Task: estimate the DFT (r2SCAN) result for NiCoCr6V2Nb2 in P2/m, No. 10.
Answer: mean V-site bond distance (CN = 16) 2.803 Å